Compound	Symmetry	Case	Method	Remark	Result
amorphous Al2O3 on bixbyite In2O3(001)	-	Al atom (bonded to 4 O at 1.73 to 1.83 Å; 1.0 Å into the amorphous Al2O3 from the interface) in a stack	r2SCAN ΔSCF on HSE06 geometries	atoms' shifts narrowly missed their lab check; one small model of the interface; the frozen core made Al's shifts 12% off in test molecules	ΔEB(Al 2p) referenced to the average line position inside the a-Al2O3 layer -0.25 eV
beta-Ga2O3	C2/m	K_Ga, most stable configuration of each charge state	HSE06	not checked against measurements	formation enthalpy change ΔHf of the defect (q = -2, EF = E_VBM) at -1.5% hydrostatic volumetric strain 308 meV; formation enthalpy change ΔHf of the defect (q = -2, EF = E_VBM) at +1.5% hydrostatic volumetric strain -310 meV; ΔE_form (-2% biaxial strain, (001) plane, q = -2, EF at VBM) 612 meV; ΔE_form (+2% biaxial strain, (001) plane, q = -2, EF at VBM) -884 meV; ΔEf (q = -2, EF = E_VBM) at -1% strain under uniaxial stress along [100] 60 meV; ΔEf (q = -2, EF = E_VBM) at +1% strain under uniaxial stress along [100] -70 meV
gaseous OsS	-	name: osmium monosulfide	CCSD(T)//ωB97X-D3(BJ)	not checked against measurements	vertical ionisation energy (VIE) 8.32 eV
dissociation of Ti(CH3C(CH2)CH3)Cl3* into TiCl3* and CH3C(CH2)CH3* on Al-terminated γ-TiAl(110)	-	-	rev-vdW-DF2	this method missed its lab check	forward activation barrier from the adsorbed reactant 0.39 eV